DFT (PBEsol) predicts that CoFe2Ni (#47) (-1% strain applied along the [010] axis) has a volume of 11 Å³ per atom.
r2SCAN meta-GGA gives Al3As5Ga3Sb (#8) (+2% biaxial strain parallel to (001)) an electron effective mass of 0.11 electron masses.
DFT (PBEsol) gives AlN3ScY (#156) (fixed ScInAlN3 cell) a shear modulus (Hill average) of 148.5 GPa, a Young's modulus (Hill average) of 371.2 GPa, an elastic constant C11 of 436.1 GPa, an elastic constant C12 of 159.0 GPa, an elastic constant C13 of 136.5 GPa and an elastic constant C33 of 488.1 GPa.
DFT (PBEsol) gives FeLiO8S2 (#12) (-1.5% biaxial strain parallel to (100)) a lattice constant a of 7.970 Å, a lattice constant b of 5.128 Å, a lattice constant c of 6.597 Å, a density of 3.143 g/cm³, a mean distance to the nearest neighbour of 1.559 Å and a shortest distance from S to its first shell of neighbours of 1.444 Å.
r2SCAN meta-GGA gives ordered Cd0.75Hg0.25Te (#6) (-3% strain applied along the [010] axis) a computed band gap of 0.5 eV. When Cd0.75Hg0.25Te (alloy, F-43m) is measured, the optical gap is 1.15 eV (film, electrodeposited as x = 0.72, annealed at 300 C with Hg loss, optical absorption).
PET-OMat-S (machine-learned potential) gives CMnY (#129) (remark: without LO-TO splitting) a highest zone-center phonon of 527 cm⁻¹.
DFT (PBEsol) gives CoZnO2 (P3m1) (P3m1 order with 50% unlike pairs) (remark: doubtful) a density of states within about 0.4 eV of the Fermi level of 0.510 states/eV per atom, a spin polarisation near the Fermi level of -84.80 % and an energy relative to the P3m1 order with 33% unlike pairs of 8.983 meV/atom.
r2SCAN meta-GGA predicts that C6Nb3Ta2Ti (#6) (-3.6% strain applied along the [010] axis) has a volume of 11 Å³ per atom.
optB88-vdW predicts that CoFe3MnNi (#99) ([001], [110] shear strain component = +2.4%) (remark: doubtful) has a density of states within about 0.2 eV of the Fermi level of 1.229 states/eV per atom, a spin polarisation near the Fermi level of 14.54 % and a largest spin moment on one atom of 2.118 μB.
DFT (PBE) predicts that YInSc4Al2N8 (Cm) has a volume of 14 Å³ per atom.
r2SCAN meta-GGA predicts that InAgP2O6 (C2) (remark: doubtful: it includes the strain energy of another functional's geometry) has a formation energy of -1.7 eV per atom.
DFT (PBE) predicts that B2C6K (#38) (+1.5% strain applied along the [010] axis) has a lattice constant a of 5.469 Å, a lattice constant b of 5.188 Å, a lattice constant c of 9.006 Å, a density of 1.726 g/cm³, a mean distance to the nearest neighbour of 1.643 Å and a shortest distance from B to its first shell of neighbours of 1.525 Å.